Calculated properties

| crystal | case | functional | remark | result |
|---|---|---|---|---|
| a-InGaZnO (In:Ga:Zn = 2:3:1) | O atom (bonded to 1 In and 2 Ga; 2.69 Å from the defect) at interstitial H (charge -1; as H on metal; nearest metals In at 1.9 Å, In at 1.9 Å, In at 2.8 Å, Ga at 3.0 Å and Ga at 3.1 Å) | LAK on r²SCAN geometries | such values missed their lab check; a learned potential made the glass; usually not the lowest form at this charge; includes a lasting rearrangement of the glass; the sign means little, as η is near 1 | quadrupole coupling C_Q of ¹⁷O -4.33 MHz |
| a-InGaZnO (In:Ga:Zn = 10:1:1) | O atom (bonded to 3 In; 3.08 Å from the defect) at interstitial H (charge +1; as a hydroxyl; nearest metals In at 2.5 Å, In at 2.6 Å, In at 2.6 Å, In at 2.7 Å and In at 3.2 Å) | DFT (r2SCAN) | such values missed their lab check; a learned potential made the glass | quadrupole coupling C_Q of ¹⁷O 4.61 MHz; field-gradient asymmetry η 0.09 |
| amorphous In-Zn mixed oxide with a molar In-to-Zn ratio of 2:1 | O atom (bonded to 2 In and 2 Zn; 2.73 Å from the defect) at interstitial H (charge +1; as a hydroxyl; nearest metals In at 2.6 Å, In at 2.7 Å, In at 2.8 Å, In at 2.9 Å and In at 3.0 Å) | DFT (r2SCAN) | such values missed their lab check; a learned potential made the glass | quadrupole coupling C_Q of ¹⁷O -2.05 MHz; field-gradient asymmetry η 0.39 |
| amorphous In-Ga mixed oxide with a molar In-to-Ga ratio of 1:2 | O atom (bonded to 1 In and 2 Ga; 2.98 Å from the defect) at interstitial H (charge -1; as H on metal; nearest metals Ga at 1.6 Å, In at 2.1 Å, Ga at 2.8 Å, Ga at 2.8 Å and Ga at 2.8 Å) | LAK on r²SCAN geometries | such values missed their lab check; a learned potential made the glass; usually not the lowest form at this charge | quadrupole coupling C_Q of ¹⁷O 5.22 MHz |
| amorphous In-Zn oxide (In:Zn = 1:2) | O atom (bonded to 2 In and 2 Zn; 2.45 Å from the defect) at an O vacancy with one H 2.9 Å away (charge -1; as H on metal; the missing O was bonded to 1 In and 3 Zn; the metals nearest to the vacant site are Zn at 1.5 Å, Zn at 1.6 Å, Zn at 1.9 Å, In at 2.7 Å and In at 2.9 Å) | DFT (r2SCAN) | such values missed their lab check; a learned potential made the glass; metals trap two of the electrons, and in HSE06 such forms are almost never as stable as charge +1 | quadrupole coupling C_Q of ¹⁷O 2.80 MHz; field-gradient asymmetry η 0.71 |
| amorphous In-Ga mixed oxide with a molar In-to-Ga ratio of 3:1 | O atom (bonded to 4 In; 3.70 Å from the defect) at an O vacancy holding one H (charge +1; as H on metal; the missing O was bonded to 3 In and 1 Ga; nearest metals In at 2.1 Å, Ga at 2.2 Å, In at 2.2 Å, In at 2.5 Å and In at 3.4 Å) | DFT (r2SCAN) | such values missed their lab check; a learned potential made the glass | quadrupole coupling C_Q of ¹⁷O -1.84 MHz; field-gradient asymmetry η 0.66 |
| amorphous Ga-Zn mixed oxide with a molar Ga-to-Zn ratio of 5:1 | O atom (bonded to 1 Ga and 2 Zn; 3.01 Å from the defect) at interstitial H (charge -1; as H on metal; nearest metals Ga at 1.6 Å, Zn at 2.0 Å, Ga at 3.1 Å, Zn at 3.1 Å and Zn at 3.2 Å) | DFT (r2SCAN) | such values missed their lab check; a learned potential made the glass; usually not the lowest form at this charge; includes a lasting rearrangement of the glass | quadrupole coupling C_Q of ¹⁷O 4.86 MHz; field-gradient asymmetry η 0.58 |
| a-InGaZnO (In:Ga:Zn = 4:1:1) | O atom (bonded to 4 In at 2.14 to 2.28 Å), defect-free, quenched sample 7 | r²SCAN with semicore states | such values missed their lab check; a learned potential made the glass | quadrupole coupling C_Q of ¹⁷O -2.26 MHz |
| amorphous In-Ga mixed oxide with a molar In-to-Ga ratio of 1:5 | O atom (bonded to 3 Ga; 3.76 Å from the defect) at interstitial H (charge +1; as a hydroxyl; nearest metals Ga at 2.5 Å, Ga at 2.6 Å, In at 2.7 Å, Ga at 3.2 Å and Ga at 3.4 Å) | HSE06 on r²SCAN geometries | such values missed their lab check; a learned potential made the glass; includes a lasting rearrangement of the glass | quadrupole coupling C_Q of ¹⁷O 5.40 MHz |
| amorphous Ga-Zn oxide (Ga:Zn = 1:2) | O atom (bonded to 4 Zn; 2.86 Å from the defect) at an O vacancy (charge +2; the missing O was bonded to 1 Ga and 2 Zn; nearest metals Zn at 2.0 Å, Ga at 2.0 Å, Zn at 2.2 Å, Ga at 3.2 Å and Zn at 3.2 Å) | DFT (r2SCAN) | such values missed their lab check; a learned potential made the glass; includes a lasting rearrangement of the glass | quadrupole coupling C_Q of ¹⁷O 1.12 MHz; field-gradient asymmetry η 0.84 |
| amorphous In-Ga-Zn oxide (In:Ga:Zn = 1:4:1) | O atom (bonded to 1 In and 2 Ga; to 2 In and 2 Ga without the defect; 3.40 Å from the defect) at an O vacancy (charge +2; the missing O was bonded to 3 Ga; nearest metals Ga at 2.4 Å, Ga at 2.7 Å, Ga at 2.9 Å, Ga at 3.3 Å and Ga at 3.5 Å) | HSE06 on r²SCAN geometries | such values missed their lab check; a learned potential made the glass | quadrupole coupling C_Q of ¹⁷O 4.77 MHz |
| amorphous In-Ga mixed oxide with a molar In-to-Ga ratio of 2:1 | O atom (bonded to 3 In and 1 Ga; 3.87 Å from the defect) at interstitial H (charge -1; as H on metal; nearest metals In at 1.8 Å, In at 1.8 Å, Ga at 3.0 Å, Ga at 3.1 Å and In at 3.3 Å) | DFT (r2SCAN) | such values missed their lab check; a learned potential made the glass; usually not the lowest form at this charge | quadrupole coupling C_Q of ¹⁷O -1.51 MHz; field-gradient asymmetry η 0.71 |
| a-InGaZnO (In:Ga:Zn = 1:1:2) | O atom (bonded to 1 In, 1 Ga and 2 Zn; to 1 In, 1 Ga and 1 Zn without the defect; 3.77 Å from the defect) at interstitial H (charge -1; as a hydroxyl; nearest metals Zn at 2.5 Å, Zn at 2.6 Å, Zn at 2.6 Å, Zn at 2.6 Å and In at 2.7 Å) | HSE06 on r²SCAN geometries | such values missed their lab check; a learned potential made the glass; it may ionize in a larger cell; metals trap two of the electrons, and in HSE06 such forms are almost never as stable as charge +1; includes a lasting rearrangement of the glass; the sign means little, as η is near 1 | quadrupole coupling C_Q of ¹⁷O -2.45 MHz |
| Ga₂O₃ with an amorphous structure | O atom (bonded to 3 Ga; 3.24 Å from the defect) at an O vacancy holding two H (charge 0; as two H on metals; the missing O was bonded to 3 Ga; nearest metals Ga at 1.9 Å, Ga at 2.2 Å, Ga at 2.6 Å, Ga at 2.7 Å and Ga at 2.9 Å) | DFT (r2SCAN) | such values missed their lab check; a learned potential made the glass | quadrupole coupling C_Q of ¹⁷O 5.76 MHz; field-gradient asymmetry η 0.04 |
| a-InGaZnO (In:Ga:Zn = 1:2:1) | O atom (bonded to 1 In, 2 Ga and 1 Zn; 2.91 Å from the defect) at an O vacancy (charge +2; the missing O was bonded to 1 In and 2 Ga; nearest metals In at 2.4 Å, Ga at 2.4 Å, Zn at 2.7 Å, Zn at 2.8 Å and Zn at 3.0 Å) | DFT (r2SCAN) | such values missed their lab check; a learned potential made the glass | quadrupole coupling C_Q of ¹⁷O -1.42 MHz; field-gradient asymmetry η 0.89 |
| amorphous In-Ga-Zn oxide (In:Ga:Zn = 5:1:3) | O atom (bonded to 3 In and 1 Zn; 3.35 Å from the defect) at an O vacancy (charge +2; the missing O was bonded to 2 In and 2 Zn; nearest metals In at 2.1 Å, Zn at 2.4 Å, In at 2.5 Å, Zn at 2.7 Å and Zn at 2.9 Å) | DFT (r2SCAN) | such values missed their lab check; a learned potential made the glass; includes a lasting rearrangement of the glass | quadrupole coupling C_Q of ¹⁷O -1.84 MHz; field-gradient asymmetry η 0.79 |
| amorphous In-Zn oxide (In:Zn = 5:1) | O atom (bonded to 3 In and 1 Zn; 2.71 Å from the defect) at an O vacancy holding one H (charge +1; as H on metal; the missing O was bonded to 3 In; nearest metals In at 2.0 Å, In at 2.3 Å, In at 2.3 Å, Zn at 3.0 Å and In at 3.4 Å) | LAK on r²SCAN geometries | such values missed their lab check; a learned potential made the glass | quadrupole coupling C_Q of ¹⁷O -1.02 MHz |
| a-InGaZnO (In:Ga:Zn = 2:1:3) | O atom (bonded to 1 In and 3 Zn; 3.48 Å from the defect) at interstitial H (charge +1; as a hydroxyl; nearest metals Zn at 2.2 Å, Zn at 2.4 Å, Zn at 2.4 Å, Zn at 2.5 Å and Zn at 3.2 Å) | HSE06 on r²SCAN geometries | such values missed their lab check; a learned potential made the glass; includes a lasting rearrangement of the glass | quadrupole coupling C_Q of ¹⁷O -3.38 MHz |
| a-InGaZnO (In:Ga:Zn = 3:2:1) | O atom (bonded to 4 In; 3.80 Å from the defect) at an O vacancy holding one H (charge -1; as H on metal; the missing O was bonded to 4 In; nearest metals In at 1.9 Å, In at 2.1 Å, In at 2.4 Å, In at 2.9 Å and Ga at 3.5 Å) | LAK on r²SCAN geometries | such values missed their lab check; a learned potential made the glass; it may ionize in a larger cell; metals trap two of the electrons, and in HSE06 such forms are almost never as stable as charge +1 | quadrupole coupling C_Q of ¹⁷O 2.88 MHz |
| amorphous In-Zn mixed oxide with a molar In-to-Zn ratio of 1:3 | O atom (bonded to 1 In and 3 Zn; 3.34 Å from the defect) at an O vacancy holding one H (charge +1; as H on metal; the missing O was bonded to 2 In and 2 Zn; nearest metals Zn at 1.9 Å, Zn at 2.2 Å, In at 2.4 Å, In at 2.4 Å and Zn at 3.1 Å) | DFT (r2SCAN) | such values missed their lab check; a learned potential made the glass | quadrupole coupling C_Q of ¹⁷O -2.64 MHz; field-gradient asymmetry η 0.39 |
| amorphous In-Ga-Zn oxide (In:Ga:Zn = 2:1:1) | O atom (bonded to 1 In and 2 Ga at 1.85 to 2.20 Å), defect-free, quenched sample 8 | r²SCAN with semicore states | such values missed their lab check; a learned potential made the glass | quadrupole coupling C_Q of ¹⁷O 5.76 MHz |
| amorphous Ga-Zn mixed oxide with a molar Ga-to-Zn ratio of 2:1 | O atom (bonded to 2 Ga and 1 Zn at 1.79 to 2.02 Å), defect-free, quenched sample 5 | r²SCAN with semicore states | such values missed their lab check; a learned potential made the glass | quadrupole coupling C_Q of ¹⁷O 5.51 MHz |
| amorphous Ga-Zn mixed oxide with a molar Ga-to-Zn ratio of 1:1 | O atom (bonded to 2 Ga and 1 Zn at 1.79 to 1.94 Å), defect-free, quenched sample 4 | r²SCAN with semicore states | such values missed their lab check; a learned potential made the glass | quadrupole coupling C_Q of ¹⁷O 5.47 MHz |
| a-InGaZnO₄ at a low density of 5.24 g/cm³ | O atom (bonded to 2 In, 1 Ga and 1 Zn; 2.78 Å from the defect) at an O vacancy holding one H (charge -1; as H on metal; the missing O was bonded to 1 In, 1 Ga and 1 Zn; nearest metals Ga at 1.5 Å, Zn at 1.7 Å, In at 2.3 Å, Zn at 3.0 Å and Zn at 3.3 Å) | HSE06 on r²SCAN geometries | such values missed their lab check; a learned potential made the glass; it may ionize in a larger cell; metals trap two of the electrons, and in HSE06 such forms are almost never as stable as charge +1 | quadrupole coupling C_Q of ¹⁷O 3.90 MHz |